r²SCAN predicts that Ru₈RhAl₇O₃₂ (space group P-1) has a theoretical density of 5.65 g/cm³, a formation energy with respect to competing phases of 15 meV/atom, a cohesive energy per atom of 5.45 eV atom⁻¹ and a N(E_F) of 0.15 per eV per atom.
HSE gives Zn₃K₂O₄ (space group C2/c) a calculated direct band gap of 3.12 eV.
r2SCAN+U gives FeSbO₄ (space group Cmmm) an average volume per atom of 11.1 A^3/atom.
r²SCAN predicts that a ZnCoSc₂(110) slab (space group P4/mmm) has a specific surface energy of 1.59 J/m^2.